Calculated properties

amorphous InGaZnO4 cooled from the melt at 270 K/ps, O atom (neighbours Ga at 1.91 Å (which has 4 O), Zn at 1.97 Å (4 O), Zn at 2.05 Å (5 O), In at 2.63 Å (6 O); 1.75 Å from the defect) at an O vacancy (charge +2; the missing O was bonded to 1 In, 1 Ga and 1 Zn; nearest metals Ga at 1.7 Å, Zn at 2.4 Å, In at 2.9 Å, Zn at 3.1 Å and In at 3.6 Å), 1 eV broadening, energies calibrated against the measured ZnO peak by r2SCAN with a full core hole (remark: such values missed their lab check; a learned potential made the glass; the structure isn't a minimum in HSE06) → O K-edge absorption onset at a cross section of 0.25 Mb 531.67 eV, E_centroid (O K-edge XAS, 528–548 eV) 538.30 eV, 1st peak energy in O K-XANES (of 3 peaks) 532.7 eV, O K-edge absorption peak energy (2nd of 3 peaks) 535.2 eV, position of the 3rd of 3 oxygen K-edge X-ray absorption peaks 542.0 eV